Hf4NiSi (I422, No. 97) / MACE-MPA-0 (machine-learned potential) / volume: 18 Å³ per atom
In4AlP4As (Imm2, No. 44), +3% biaxial strain in the (010) plane, other dimensions held / r2SCANh / theoretical band gap E_g: 1.3 eV
Mg2GeS4 (Fd-3m) / GGA-PBEsol (remark: without LO-TO splitting) / top zone-centre optical mode: 386 1/cm
SnGe5P6 (Cm, No. 8), at 3 GPa / LDA+SOC / DOS within ~0.4 eV of E_F: 0.108 states/eV per atom
WCo2GeSi2 (P4mm, No. 99) / GGA-PBEsol / frequency of the lowest Γ-point optical mode (negative values denote imaginary frequencies): 82.30 1/cm
CaMg5As4 (P-3m1, No. 164) / HSE12 / Debye temperature from elastic wave velocities: 353.4 K
ZrAl2Si (Cmcm, No. 63) / r²SCAN / bulk resistivity at room temperature: 29 μΩ cm
Ba2SbAsO7 (Imma, No. 74) / EV93 / reciprocal of the direction-averaged inverse hole effective mass: 1.498 m0
Sc4InAl (P-6m2, No. 187) / BEEF-vdW / enthalpy of formation: -0.3 eV per atom
Zr2CN (P4mm, No. 99) / HSE / theoretical band gap E_g: 0.0 eV
BaHOBr (P63mc, No. 186) / r²SCAN / frequency of the lowest Γ-point optical mode (negative values denote imaginary frequencies): 23.79 1/cm
Ba3SrPd4Ag2 (C2, No. 5) / GGA-PBEsol / v_L (polycrystal): 3.329 km/s / transverse elastic wave velocity in the polycrystal: 1.645 km/s / Debye temperature from elastic wave velocities: 187.7 K
Mg5STe4 (I-4m2) / LAK / theoretical band gap E_g: 3.0 eV
ScPt2Ga (I-4m2, No. 119) / MACE-MPA-0 (machine-learned potential) / enthalpy of formation: -1.0 eV per atom
LaPd2Ga (R-3m, No. 166) / HSE / elastic modulus C13: 61.24 GPa / elastic modulus C33: 113.9 GPa / elastic modulus C44: 23.77 GPa / ν_VRH: 0.346 / v_L (polycrystal): 3.912 km/s / transverse elastic wave velocity in the polycrystal: 1.899 km/s
InGa4As4Sb (Imm2) / HSE / theoretical band gap E_g: 0.7 eV